Compound; Space group; Case; Method; Remark; Result; lab value
BN; F-43m; Pt substituting for B, 1 in 27; r2SCAN; -; "theoretical widest gap near the Fermi level 1.903 eV; theoretical gap between filled and empty levels 0.191 eV"; undoped BN (cubic, F-43m): band gap = 6.0 eV (uncertainty 0.5 eV, X-ray emission spectra)
Zr2AuC; Cmcm; (001) surface, 7.0 Å film; r2SCAN; -; "mean distance to the nearest neighbour 2.402 Å; distance between the film's outermost nuclei 4.771 Å; shortest distance between two atoms 2.259 Å"; -
tetragonal Ir2AuZn3; P4/mmm; (110)-oriented surface, film thickness 4.4 Å; PBEsol; -; density of states within about 0.2 eV of the Fermi level 1.040 states/eV per atom; -
orthorhombic Cr3CN; Cmcm; (110)-oriented surface, film thickness 10.5 Å; HISS; -; theoretical band gap 0.0 eV; -
cubic LiZrRhSn; F-43m; (110)-oriented surface, film thickness 9.0 Å; LDA; -; work function 3.3 eV; -
tetragonal Hf5NbFe4; P4/mmm; (110)-oriented surface, film thickness 4.4 Å; r2SCAN; -; "mean distance to the nearest neighbour 2.507 Å; distance between the film's outermost nuclei 2.260 Å; shortest distance between two atoms 2.461 Å"; -
monoclinic KLiZnO2; C2/m; B dopant on a Zn site, 1-in-6 replacement; r2SCAN; -; "lattice constant a 10.80 Å; lattice constant b 3.309 Å; lattice constant c 8.170 Å; mean distance from the doped site to its 4 nearest neighbours 1.720 Å; change in volume per atom 1.610 %"; -
tetragonal Mg2NbPd3; P4/mmm; (110)-oriented surface, film thickness 10.3 Å; r²SCAN+D3(BJ)-ATM; doubtful; density of states within about 0.2 eV of the Fermi level 0.482 states/eV per atom; -
orthorhombic Ni5Ge; Cmmm; (010)-oriented surface, film thickness 20.7 Å; HSE06; -; theoretical band gap 0.0 eV; -
chalcopyrite MgSnSb2; -; (110)-oriented surface, film thickness 4.6 Å; HSE06; -; ionization potential 5.5 eV; -
In2Ga2P3Sb; P1; neutral P vacancy (next to 3 Ga and 1 In), 32-atom cell, from the pure elements; HSE06; -; formation energy 3.5 eV; -
Mg7InSn2; I4/mmm; -; rev-vdW-DF2; -; density of states within about 0.4 eV of the Fermi level 0.266 states/eV per atom; -
monoclinic Fr2Na3Br5; C2/m; -; PBEsol; -; theoretical band gap 3.7 eV; -
tetragonal La3Y12Sc; P4/mmm; Ba dopant on a La site (site 2 of 2), 1-in-6 replacement; vdW-DF-C09; -; density of states within about 0.4 eV of the Fermi level 1.536 states/eV per atom; -
tetragonal CrFe2Rh; I4/mmm; (100)-oriented surface, film thickness 3.6 Å; BLYP+SOC; -; "density of states within about 0.2 eV of the Fermi level 1.662 states/eV per atom; largest spin moment on one atom 2.025 μB; largest orbital moment on one atom, in size 0.037 μB"; -
B2 IrAl; Pm-3m; vanadium dopant on an Ir site, 1-in-16 replacement; optB88-vdW; -; "density of states within about 0.4 eV of the Fermi level 0.268 states/eV per atom; spin polarisation near the Fermi level -15.61 %; net spin moment of the cell 2.984 μB; largest spin moment on one atom 2.123 μB"; -
rhombohedral Pd2Se3; R-3c; (0001)-oriented surface, film thickness 8.2 Å; PET-OMat-S (machine-learned potential); -; surface energy 0.2 J/m²; -
orthorhombic Au6Ag2Ge; Cmmm; (110)-oriented surface, film thickness 13.8 Å; r2SCAN; -; "mean distance to the nearest neighbour 2.754 Å; distance between the film's outermost nuclei 11.87 Å; shortest distance between two atoms 2.658 Å"; -
rock-salt LaSb; Fm-3m; neutral La vacancy, 32-atom cell, Sb-rich; HSE06; doubtful: it includes the strain energy of another functional's geometry; formation energy 3.5 eV; -
monoclinic LiC2O2; C2/m; Si dopant on a C site (site 2 of 2), 1-in-20 replacement; PET-OMat-S (machine-learned potential); -; substitution energy -0.1 eV; -
wolframite-type InVO4; -; (001)-oriented surface, film thickness 9.8 Å; PBEsol; -; ionization potential 6.8 eV; -
tetragonal Cs2MgI4; I4/mmm; -; MS2; -; hole mass (harmonic mean over directions) 1.286 m_e; -
BaAg2SnS2Se2; C2; (100) surface, 8.2 Å film; HSE06; -; ionization potential 5.8 eV; -
trigonal AuAg; P-3m1; neutral He in an interstitial position, 36-atom supercell, Au-rich conditions; PBEsol; -; formation energy 3.2 eV; -